r2SCAN+rVV10 predicts that a 2-atom Co cluster on α-cristobalite SiO2(101) with 2.4 OSiMe3 and 2.4 OH per nm² (remark: this method missed its lab check; reactions weren't searched for, so a lower one may exist) has an energy of a form that breaks surface bonds, relative to the lowest intact form of -0.63 eV.
r2SCAN+rVV10 predicts that 5-atom Re cluster on the Ag(111) surface (remark: this method missed its lab check; reactions weren't searched for, so a lower one may exist) has an energy of a form that breaks surface bonds, relative to the lowest intact form of -0.59 eV.